compound; space group; case; method; result
Lu2 S4 Zn1; Fd-3m, #227; -; PET-OMat-S+D3(BJ) (machine-learned potential); lowest zone-center optical phonon frequency (negative if imaginary) 48.40 cm-1
zinc indium selenide; I-4, #82; ε_biax = -1% in the (001) plane; PBE; lowest zone-center optical phonon frequency (negative if imaginary) 64.88 cm-1
Al4 S1 Se2 Te1; P3m1, #156; -; MACE-MPA-0+D3(BJ) (machine-learned potential); lowest zone-center optical phonon frequency (negative if imaginary) 23.47 cm-1
MgZnO2; Cm; -; rigid-ion Morse (force field); lowest zone-center optical phonon frequency (negative if imaginary) 120.9 cm-1
Hf1 O6 Pb2 Ti1; Amm2, #38; -; PBE; "lowest zone-center optical phonon frequency (negative if imaginary) -36.44 cm-1; direction-averaged optical dielectric constant 6.322; n_avg (long-wavelength limit, mean over directions) 2.514"
YLuO3; P3m1; on the lattice of LaLuO3; PBEsol; "lowest zone-center optical phonon frequency (negative if imaginary) 102.0 cm-1; direction-averaged optical dielectric constant 4.422; n_avg (long-wavelength limit, mean over directions) 2.103; birefringence Δn (ne − no) -0.021"
ordered In0.5Al0.5Te; R-3m, #166; -; SevenNet-l3i5 (machine-learned potential); lowest zone-center optical phonon frequency (negative if imaginary) 51.65 cm-1
CsCl-type ruthenium monosilicide; -; ε_[110] = -3%, uniaxial; PBE; lowest zone-center optical phonon frequency (negative if imaginary) 167.8 cm-1
Ca1 Cd2 Mg2 O6 Zn1; Cm, #8; -; r2SCAN; "lowest zone-center optical phonon frequency (negative if imaginary) 64.92 cm-1; direction-averaged optical dielectric constant 3.771; n_avg (long-wavelength limit, mean over directions) 1.942"
Al2 Ba1 Hf1 O6; Imm2, #44; -; SevenNet-0 (machine-learned potential); lowest zone-center optical phonon frequency (negative if imaginary) -183.5 cm-1
YAlO3; R-3c; -2.4% uniaxial strain along [0001]; PBEsol; lowest zone-center optical phonon frequency (negative if imaginary) 69.25 cm-1
ZrN; P63/mmc; -1% biaxial strain in the (11-20) plane; r2SCAN; lowest zone-center optical phonon frequency (negative if imaginary) 182.3 cm-1